Calculated properties

Crystal & Symmetry & System & Method & Remark & Result \\
\hline
H$_{3}$PO$_{4}$-aided aqueous reaction of water with the SiGe model cluster Si(OH)$_{3}$-GeH$_{3}$ that breaks the Si–Ge bond & - & 3 further explicit waters, etchant at 1 mol/L, an alternative to the lowest path found, associative path & ωB97M-V/C-PCM//B3LYP-D4 & this method missed its lab check; ωB97M-V's barriers for Ge and SiGe are far above those from measured etch rates & Gibbs free energy of activation ΔG‡ at 25 °C for the greatest climb from the reactants or any previously reached minimum 105.6 kJ/mol \\
TiN & Fm-3m & ordered alloy with Mn on 1 of 8 Ti sites, neutral Ti7MnN8 cell of symmetry Fm-3m, in tension along [100], other stresses relaxed & r²SCAN & - & volume change at 1% tensile strain 0.6 %; volume change at 2.5% tensile strain 1.5 %; volume change at 5% tensile strain 3.1 %; volume change at 7.5% tensile strain 4.6 %; volume change at 10% tensile strain 6.3 %; volume change at 12.5% tensile strain 7.9 % \\
gaseous As(iPr)3⁺ & - & doublet, cation of: triisopropylarsine & ωB97X-D3(BJ) & - & Hirshfeld charge on As 0.48 e; Hirshfeld charge on each isopropyl ligand 0.17 e; Hirshfeld spin on As 0.70; Hirshfeld spin population on each isopropyl ligand 0.10 \\
antipolar Pbca phase of ZrO$_{2}$ with Ca substituted on 6.25% of the cation sites and 3.12% of the O sites vacant for charge compensation & - & clamped to the polar phase's (001) plane at -2% biaxial strain, in its own lowest orientation, one quasi-random Zr30Ca2O62 cell & r²SCAN+rVV10 & - & ECN(Ca) 5.8; mean bond length at Ca sites 2.311 Å; ECN(Zr) 6.6; mean bond length at Zr sites 2.139 Å; ECN(O) 3.4; mean bond length at O sites 2.142 Å \\
cubic Ag & Fm-3m & substitutional Cu atom (Cu$_{\mathrm{Ag}}$) & r²SCAN & not checked against measurements & solution energy of Cu relative to bulk Cu 0.42 eV \\
reaction SiH$_{2}$I$_{2}$* → SiHI$_{2}$* + H* on Ni-terminated δ-Ni$_{2}$Si(100) (axes b < a < c) precovered with 2.9 PF$_{3}$ per nm² & - & 1.05 nm² cell & RPBE//rev-vdW-DF2 & the layer rearranges into a higher form than its reference, and a lower one may exist; a pose with a barely broken bond is lower; an adsorbate has partly split; an adsorbed state may be short-lived; it may split as it lands; the top lies below the separated reactants or products & barrier height from the adsorbed reactant to the transition state -0.26 eV \\
amorphous SiO2 on β-Ga2O3(001) & - & O atom (bonded to 3 Ga at 1.84 to 1.96 Å; 5.1 Å into the β-Ga2O3 from the interface) in a stack & PBEsol ΔSCF on HSE06 geometries & atoms' shifts narrowly missed their lab check; one small model of the interface & ΔBE of O 1s (reference: mean line inside β-Ga$_{2}$O$_{3}$) -0.01 eV; initial-state part of the O 1s shift (relative to the mean line inside the β-Ga2O3) 0.03 eV; final-state (screening) part of the O 1s shift (relative to the mean line inside the β-Ga2O3) -0.04 eV \\
dangling O bond (O bonded to only one Si) near the amorphous SiO$_{2}$/single-layer MoS$_{2}$ interface & - & 1.1 Å into the amorphous SiO2 from interface 2, total charge 0, reaction: O-H + H′2 → O-H′ + HH′ & HISS + transition-state theory with a kT/h prefactor & one path at one site in one model; the same calculation in HSE06 missed its lab check & common logarithm of the forward rate coefficient in s⁻¹, with zero-point correction, at 125 °C -28.0; common logarithm of the forward rate coefficient in s⁻¹, with zero-point correction, at 400 °C -11.1; log10(k$_{rev}$/s⁻¹) with zero-point energy correction at 125 °C -27.5; log10(k$_{rev}$/s⁻¹) with zero-point energy correction at 400 °C -10.7 \\
amorphous In-Ga oxide (In:Ga = 1:2) & - & O atom (bonded to 1 In and 2 Ga; 3.28 Å from the defect) at interstitial H (charge +1; as a hydroxyl; nearest metals Ga at 2.3 Å, Ga at 2.5 Å, Ga at 2.6 Å, In at 2.8 Å and In at 2.9 Å) & r²SCAN & not checked against measurements; a learned potential made the glass; without the cell's charged background, about 0.2 eV higher per unit of positive charge; with the core hole its sign may differ & O 1s BE shift (initial state only) vs. mean O BE of the defect-free film 0.20 eV; initial-state O 1s core-level shift (CLS) from the same atom's binding energy in the pristine structure 0.08 eV \\
SiH$_{2}$I$_{2}$ adsorbed on Si-terminated NiSi$_{2}$(111) precovered with 7.8 Cl per nm² & - & 1.15 nm² cell & rev-vdW-DF2 & this method missed its lab check on clean surfaces & adsorption energy E$_{ads}$ (negative = bound) -0.33 eV; weakening of adsorption relative to the clean surface (positive if weaker) 0.22 eV \\
adsorbate-free Ru(0001) & - & band of the umbrella of CH3 bonded to three Ru (one mode per cell) at the reacting site after the step GaMe3 → GaMe2* + Me*, 1.0 nm² cell & r²SCAN+rVV10 & such values missed their lab check in r2SCAN+rVV10; the product may have lower forms & harmonic frequency 1183 1/cm; harmonic wavenumber with deuterium substituted for hydrogen 889 1/cm \\
monoclinic ZrO$_{2}$ & - & C–Nb defect pair (C$_{\mathrm{O}}$–Nb$_{\mathrm{Zr}}$), charge -2, spin 1/2, on the O site with 4 Zr at a mean 2.21 Å, about C1 symmetry, nucleus: Nb with 1 C at 2.02 Å and 6 O at 2.10 to 2.33 Å, part of the defect and with the most spin & HSE06 & not checked against measurements; the sign means little, as η is near 1 & ⁹³Nb NQCC 99.4 MHz; EFG asymmetry parameter η 0.93 \\
scandium and vanadium co-doped o-Hf$_{0.5}$Zr$_{0.5}$O$_{2}$ (Pbcn), dopant contents 9.38% Sc and 9.38% V of cation sites & - & stress-free, one quasi-random Hf13Zr13Sc3V3O64 cell & PBEsol & not checked against measurements & energy relative to the polar orthorhombic Pca2_1 phase 41.8 meV per formula unit \\
second transition state in the aqueous cleavage of the Si-N bond of Si(OH)$_{3}$-NHSiH$_{3}$ (a cluster model of silicon nitride) by water & - & 2 further explicit waters, in pure water, associative path; at this point: Si-N breaks & B3LYP-D4/C-PCM & - & r(Si–N_leaving) 2.385 Å; modulus of the imaginary frequency ω$_{i}$ 167 1/cm \\
alpha-Al$_{2}$O$_{3}$ & - & Ga–Mg defect pair (Ga$_{\mathrm{Al}}$–Mg$_{\mathrm{Al}}$), charge +2, spin 3/2, about C1 symmetry, nucleus: Ga with 6 O at 1.87 to 2.08 Å, part of the defect, 4.92 Å from the atom with the most spin & r²SCAN on HSE06 geometries & - & local spin population from Voronoi analysis 0.001 electrons \\
BAs (F-43m) with 3.12% of the As atoms replaced by Se (1.1×10²¹ cm⁻³) & - & periodic array of neutral dopants, at the undoped r2SCAN lattice, no spin-orbit coupling & LAK on r²SCAN geometries & not checked against measurements & rms electron–defect scattering matrix element of the dopant multiplied by supercell volume Ω, for q = 0.66 Å⁻¹ at 0.01 eV from the conduction band edge 4 eV Å³ \\
zinc-blende GaAs & F-43m & Na on Ga's site, charge -1, spin 1/2, about C3v symmetry, nucleus: Ga with 4 As at 2.44 to 2.46 Å, 2.44 Å from the atom with the most spin, mean of 3 alike & DD-PBE0 on HSE06 geometries & the isotropic part lacks core polarization & ⁶⁹Ga isotropic hyperfine coupling -41.5 MHz; b(⁶⁹Ga) (axial hf term, A∥ = a + 2b) -1.82 MHz \\
cubic AlRu & Pm-3m & adsorbed O* on the (110) facet, unreconstructed, with the step along [1-11], on the vicinal (5 4 -1) surface with terraces 10.9 Å wide, one O per 10.3 Å of step, with O at the step, bonded to 1 Al of the terrace, 1 Al of the step's foot and 1 Ru of the terrace & PBEsol & - & height h above the ideal (unrelaxed) step edge -0.91 Å; lateral distance from the unrelaxed step edge (positive towards the lower terrace) 2.78 Å; shortest oxygen-aluminum distance 1.85 Å \\
amorphous phase of In-Ga-Zn-O with 2:3:1 cation stoichiometry & - & O atom (bonded to 2 In and 2 Ga at 1.86 to 2.29 Å), defect-free, quenched sample 7 & r²SCAN & such values missed their lab check; a learned potential made the glass & ¹⁷O QCC (C_Q) 3.45 MHz; EFG asymmetry parameter η 0.40 \\
gaseous IrOBr4 & - & name: tetrabromooxoiridium & binary-encounter-Bethe (BEB) theory on G0W0 levels//ωB97X-D3(BJ) & not checked against measurements & total electron-impact ionization cross section at the peak 23.9 Å²; electron impact energy at maximum σ$_{ion}$ 66 eV \\
Si-I & - & S–Zn defect pair (S$_{\mathrm{Si}}$–Zn$_{\mathrm{Si}}$), net spin 1 μB at charge +1 and 0 μB at charge 0 & HSE06 & from an extrapolated curve; such values missed their lab check & energy released on relaxing charge state +1 from the equilibrium geometry of charge state 0 to its own 0.12 eV; S$_{HR}$ in charge state +1, from the geometry of charge state 0 5.0 \\
amorphous phase of In-Ga-Zn-O with 2:1:2 cation stoichiometry & - & O atom (bonded to 3 In and 1 Zn at 2.07 to 2.22 Å), defect-free, quenched sample 7 & HSE06 on r²SCAN geometries & such values missed their lab check; a learned potential made the glass & ¹⁷O QCC (C_Q) -2.00 MHz \\
wurtzite AlN & - & Ga–Sc defect pair (Ga$_{\mathrm{Al}}$–Sc$_{\mathrm{Al}}$), charge 0, atom: Sc with 4 N at 2.04 to 2.07 Å, part of the defect & HSE06 ΔSCF on r²SCAN geometries & such values missed their lab check, which had only other elements & Sc 2p core-level shift with respect to Sc_Al in the 0 charge state -0.03 eV \\
Si$_{3}$H$_{8}$ adsorbed on Si-terminated Mo$_{3}$Si(110) precovered with 8.9 Cl per nm² & - & 1.35 nm² cell & rev-vdW-DF2 & - & q$_{Bader}$(ads) 0.02 e; Δφ on adsorption -0.03 eV; wavenumber of the stiffest harmonic adsorbate mode 2161 1/cm \\